DFT results

DFT-r2SCAN gives nitrogen incorporated on the oxygen sublattice (4-fold site) in BiY6O12 [R-3, #148] (4.17% N substitution) a DOS within ~0.4 eV of EF of 0.077 states/eV per atom.

DFT (LDA) predicts that Pb2Sn2GeSTe4 [Imm2, #44] has an orientationally averaged effective hole mass (harmonic average) of 0.080 m₀ and an alloy formation enthalpy from the Cm parent compounds Sn2Ge3STe4 and Sn2Pb3STe4 of -7.301 meV per atom.

DFT-PBEsol predicts that LaBaNO [Pca21, #29] has a V/N of 22.9 Å³/atom.

DFT-PBEsol predicts that a neutral iron monovacancy in AlFe4Si3 [P4/mmm, #123] (32-atom simulation cell) has a DOS within ~0.4 eV of EF of 0.622 states/eV per atom.

rVV10 predicts that a neutral fluorine monovacancy in POF [P21, #4] (vs. pure elements, 36 atoms/cell) has a formation energy of 4.40 eV.

DFT-PBEsol predicts that Ga3Nb5(101) surface [I4/mcm, #140] (film 11.3 angstroms in thickness) has a theoretical bandgap energy of 0.00 eV. Experimentally, bulk Ga3Nb5 (tetragonal, I4/mcm) has a band gap of 0 eV (a metal, no gap).

DFT-PBEsol predicts that Al2InP2Sb(11-20) surface [P3m1, #156] (film 4.1 angstroms in thickness) has a CBM depth below vacuum of 3.77 eV.

SevenNet-0 (machine-learned potential) predicts that Zn3MgBa4Ge4 [Imm2, #44] has a bulk modulus B0 of 34 GPa.

DFT-r2SCAN gives Mg substituting for Si in Ta2Si [I4/mcm] (25% Mg) a lattice parameter a of 6.244 Å, a cell length c of 5.087 Å, an average distance from the dopant site to its 10 nearest neighbors of 2.702 Å and a volume change per atom of 3.228 %.

DFT-r2SCAN gives Pb2Al2PdNi [P-4m2, #115] a DOS within ~0.4 eV of EF of 0.316 states/eV per atom and an alloy formation enthalpy from the F-43m parent compounds NiAlPb and PdAlPb of 1.860 meV per atom.

r2SCAN+rVV10 predicts that Se substituting for Zn in spinel ZnGa2O4 [Fd-3m] (1 in 4) has a ΔE_sub of 5.57 eV.

DFT-HSE06 predicts that oxygen incorporated on the carbon sublattice in GaTi2C MAX phase (1 in every 8 substituted) has a ΔE_sub of -3.15 eV.

DFT (LDA) predicts that a neutral yttrium antisite on the lanthanum site in YLa6S8 [I4/mmm, #139] (30-atom simulation cell) has a DOS within ~0.4 eV of EF of 0.413 states/eV per atom.

DFT-PBEsol gives CaSr3Ni [Fmm2] a DOS within ~0.4 eV of EF of 0.705 states/eV per atom.

MS-PBEl gives the neutral hafnium self-interstitial in In2PdHf [P4/mmm, #123] (32-atom simulation cell) a DOS within ~0.4 eV of EF of 0.461 states/eV per atom.

rSCAN predicts that ordered MgS0.5Se0.5(110) surface [I-42d, #122] (film 12.3 angstroms in thickness) (remark: doubtful: it includes the strain energy of another functional's geometry) has a surface energy of 0.59 J/m2.

MACE-MPA-0 (machine-learned potential) gives the (001) surface of LaBiO4 [C2/c] (6.2 Å film) a surface energy of 0.83 J/m2.

MS1 gives BaI4(100) surface [P-1, #2] (film 11.5 angstroms in thickness) a CBM depth below vacuum of 4.35 eV.

DFT-PBEsol gives a neutral hydrogen interstitial in ZnCd2MgSe4 [Pm, #6] (32-atom simulation cell) a net spin magnetic moment per cell of 0.926 Bohr magnetons and a highest spin moment of any atom of 0.130 Bohr magnetons.

DFT (LDA) gives K2HF(10-10) surface [R-3m, #166] (film 6.7 angstroms in thickness) an ionisation energy of 3.25 eV.

DFT-r2SCAN gives Pb2Ru [P42/mnm, #136] a V/N of 26.1 Å³/atom.

PET-OMAD-S (machine-learned potential) gives AgAl3Cu12 [C2/m, #12] (remark: doubtful) an alloy formation enthalpy from the Immm parent compounds Cu3Al and Cu3Ag of 3.946 meV per atom.

DFT-r2SCAN gives Ru2Co3Al5 [P4/mmm] a DOS within ~0.2 eV of EF of 0.388 states/eV per atom.

DFT-r2SCAN gives silver incorporated on the gold sublattice (next to 8 Au and 4 Mo) in Au2NiMo [P4mm, #99] (1 in every 16 substituted) (remark: doubtful: the cells may differ in a second way, such as a distortion that only some of them made, so their differences needn't come from the stated change) a DOS within ~0.4 eV of EF of 0.617 states/eV per atom.